First-principles data

DFT (r2SCAN) run on RuSi in Pm-3m, free-standing 0.57 nm diameter [100] nanowire, 6 atoms per repeat, as Ru3Si3, 300 K, current along the wire (remark: not checked against measurements) finished: ballistic conductance (Fermi level shifted by -0.2 eV) = 2.22 G₀, ballistic conductance (Fermi level shifted by -0.1 eV) = 2.04 G₀, ballistic conductance (Fermi level shifted by +0.1 eV) = 2.98 G₀, ballistic conductance (Fermi level shifted by +0.2 eV) = 3.03 G₀
hybrid DFT (HSE06) run on an N vacancy near the interface of SiO2 on Si3N4, 6.2 Å into the amorphous Si3N4 from interface 2, at a site bonded to 3 Si (remark: one site in one model; one charge is only metastable; the glass itself may hold the carrier; not converged with the cell's size; this method missed its lab check; includes rebonding) finished: vertical level above valence band of amorphous Si3N4 (charge -3 to -4) = 5.21 eV, relaxation energy after the vertical transition (charge -3 to -4) = 0.75 eV, vertical level above valence band of amorphous Si3N4 (charge -4 to -3) = 3.49 eV, relaxation energy after the vertical transition (charge -4 to -3) = 0.96 eV, mass-weighted displacement ΔQ between the charge states (-3/-4) = 3.3 amu^½ Å
r2SCAN ΔSCF run on monoclinic ZrO2(010) between TiN(001) electrodes with 5.5 more O per nm², Zr atom (bonded to 8 O at 2.07 to 2.50 Å; 4.0 Å from the defect's centre; 3.1 Å into the monoclinic ZrO2(010) from the electrode's outer plane) at C on O's site (0.8 Å outside the electrode's outer plane) in a stack (remark: atoms' shifts narrowly missed their lab check; one small model of the interface; includes a wider rearrangement of the stack; atoms move off their sites; a final state screened by an electron from the metal, up to 1 eV under the poorly screened one; the oxide's binding energies are probably too high) finished: difference of the Zr 3d binding energy from that of gaseous ZrF4 (the solid's counted from the Fermi level, and the gas's from the vacuum level) = -8.82 eV
B2GP-PLYP-D3(BJ)//ωB97X-D3(BJ) run on gas-phase dissociative electron attachment e⁻ + RuCpEt → RuEt⁻ + Cp (remark: not checked against measurements) finished: thermochemical threshold energy at 0 K = 3.98 eV
r2SCAN + T-matrix and Boltzmann transport run on bixbyite In2O3 in Ia-3, Sr on In's site, S6-symmetric In site, charge -1, no free-carrier scattering, 1e20 defects/cm³ (remark: this method missed its lab check on dopants that give free carriers; the defect's scattering is probably a little low) finished: mean phonon-defect scattering rate (0.5 THz) = 0.011 ns⁻¹, mean phonon-defect scattering rate (1 THz) = 0.16 ns⁻¹, mean phonon-defect scattering rate (1.5 THz) = 2.3 ns⁻¹, mean phonon-defect scattering rate (2 THz) = 62 ns⁻¹, mean phonon-defect scattering rate (3 THz) = 34 ns⁻¹, mean phonon-defect scattering rate (4 THz) = 18 ns⁻¹
HSE06-D3(BJ)//r2SCAN+rVV10 run on F-terminated Si(111) (one F per surface Si atom), etch step (*Si)2SiF2 + HCl(g) → (*Si)SiClF2 + *SiH (HCl breaking the Si-Si back bond; once the site has reacted with 1 F2), in-plane cell area of 1.15 nm² (remark: not checked against measurements; an adsorbed atom starts beneath the surface) finished: adsorption energy before reaction (negative if bound) = -0.16 eV
r2SCAN-D4//ωB97X-D3(BJ) run on gas-phase dissociative electron attachment e⁻ + Mo(CO)3(PMe3) → Mo(CO)3⁻ + PMe3 (remark: not checked against measurements) finished: thermochemical threshold energy at 0 K = 0.44 eV
PBEsol (partly with r2SCAN force constants) + T-matrix and Boltzmann transport run on ZnInGaO4 in R3m, Li on In's site, ordered model, charge -2, no free-carrier scattering, 1e20 defects/cm³ (remark: the same calculation in r2SCAN missed its lab check on dopants that give free carriers; the defect's scattering is probably a little low; the real, disordered material conducts heat much less well; rough, as an atom is too loosely held to be harmonic) finished: lattice thermal conductivity at 300 K (perpendicular to c) = 19.7 W/(m K), lattice thermal conductivity at 300 K (along c) = 16.0 W/(m K)
r2SCAN-D4/SMD//B3LYP-D4 run on aqueous-phase scission of the Si-C linkage by HF2⁻ in the Si(OH)3-CH3 cluster representing an organosilicate low-κ dielectric, 3 extra explicit H2O, [etchant] = 1 M, associative pathway (remark: this method missed its lab check) finished: Gibbs energy of the reactant complex relative to the separated reactants (25 °C) = 3.2 kJ/mol, Gibbs energy of the first transition state relative to the separated reactants (Si-F forms, 25 °C) = 66.2 kJ/mol, Gibbs energy of the intermediate relative to the separated reactants (adduct, 25 °C) = 34.9 kJ/mol, Gibbs energy of the second transition state relative to the separated reactants (Si-C breaks and H transfer, 25 °C) = 139.2 kJ/mol, Gibbs energy of the product complex relative to the separated reactants (25 °C) = -104.7 kJ/mol
r2SCAN with HSE06 band edges run on aluminum arsenide (AlAs), Fe on the Al site (Fe_Al), μi = μi(pure element) for every species (remark: not checked against measurements) finished: formation energy with Fermi level in mid gap = 2.02 eV, most stable charge with Fermi level in mid gap = 0.00 e
r2SCAN on HSE06 geometries run on 4H-SiC in P63mc, vacancy of Si next to interstitial F, 4H polytype, charge 0, spin 3/2, on the hexagonal site of Si, about Cs symmetry, nucleus: Si with 4 C at 1.84 to 1.89 Å, 1.84 Å from the atom with the most spin, mean of 5 alike (remark: a state with opposed spins is lower; not HSE06's ground state) finished: net spin on the atom (in its Voronoi cell) = 0.006 electrons
r2SCAN-D4/SMD//B3LYP-D4 run on Si-H bond oxidation by H2O2 in water (SiGe cluster model Si(GeH3)(SiH3)2-H), oxidation in a single elementary step, 1 molar etchant, 3 more waters included explicitly (remark: this method missed its lab check) finished: Gibbs energy of the reactant complex relative to the separated reactants (25 °C) = 30.8 kJ/mol, Gibbs energy of the transition state relative to the separated reactants (Si-O forms, H-O forms, Si-H breaks, O-O breaks and 4 H transfers, 25 °C) = 100.0 kJ/mol, Gibbs energy of the product complex relative to the separated reactants (25 °C) = -378.7 kJ/mol
ωB97X-D3(BJ) run on gas-phase ligand exchange Nb((CH3)3CN)(N(CH3)2)3 + BH3 → NbH((CH3)3CN)(N(CH3)2)2 + BH2N(CH3)2 finished: transition-state entropy at 298 K and 1 bar (relative to the separated reactants, singlet path, step 2 of 2) = -158.5 J/(mol K), zero-point contribution to the transition-state enthalpy (relative to the separated reactants, singlet path, step 2 of 2) = 13.9 kJ/mol
PBEsol on HSE06 geometries run on alpha-Al2O3 in No. 167, As on the Al site (As_Al), charge +1, spin 1/2, about C3 symmetry, nucleus: Al with 6 O at 1.85 to 1.97 Å, 3.54 Å from the atom with the most spin, mean of 3 alike (remark: this charge is never the stable one; the sign means little, as η is near 1) finished: quadrupole coupling eQVzz/h of ²⁷Al = 1.90 MHz
r2SCAN ΔSCF on r2SCAN+rVV10 geometries run on pristine iridium (111) substrate, C atom (in C3H9Si; bonded to 3 H and Si; one of 3 alike) of reacted SiMe3Cl (split into C3H9Si (on Ir) and Cl (on Ir)), θ = 0.98 nm⁻² (remark: not checked against measurements; other products may be lower) finished: core-level C 1s binding-energy shift (relative to C bonded to 3 H and Si in gaseous SiMe3Cl, after adding the adsorbate-free surface's work function) = -1.71 eV, initial-state part of the C 1s shift (relative to C bonded to 3 H and Si in gaseous SiMe3Cl, after adding the adsorbate-free surface's work function) = 0.42 eV, final-state (screening) part of the C 1s shift (relative to C bonded to 3 H and Si in gaseous SiMe3Cl, after adding the adsorbate-free surface's work function) = -2.13 eV
B2GP-PLYP-D3(BJ)//ωB97X-D3(BJ) run on gas-phase dissociative electron attachment e⁻ + EtCOMe → CH3CH2CO⁻ + CH3, parent molecule: 2-butanone (remark: not checked against measurements) finished: thermochemical threshold energy at 0 K = 3.18 eV